{"compound": "monoclinic TaNb₆Mo₂(100)", "space_group": "#12", "system": "slab thickness = 4.9 Å", "method": "r2SCAN", "work function [eV]": 3.5}